Simulation summary

amorphous SiO2 with 4.1 OH per 100 Å² of surface, reaction [C5H13O2Si]* + Mo(CO)6 → [C5H13O2Si]Mo(CO)5* + CO at a full inhibitor layer of trimethoxy(propyl)silane (bound by Si(nPr)(OMe)3 + H* → SiC5H13O2* + CH4O; 2.8 per nm²), 1.45 nm² of surface per supercell
functional: r2SCAN+rVV10
remark: not checked against measurements; one patch of a glass that a learned potential made; the slab has a lower form
transition-state energy relative to the separated reactants: 1.09 eV
ΔE‡ (from the adsorbed state): 1.56 eV
final-state energy with products adsorbed, relative to reactants at infinite separation: 0.79 eV
reaction energy from the separated reactants to the separated products: 0.80 eV